Simulation summary

Sc7SbSe5 (space group Cmcm, orthorhombic) by r2SCAN+rVV10 → elongation of the Wulff shape 1.18, Wulff shape flatness 1.014, area-averaged γ of the equilibrium crystal shape (ECS) 0.88 J m-2, E_f of a 5 nm nanoparticle -1.451 eV/atom, equilibrium crystal shape (ECS) sphericity Ψ 0.88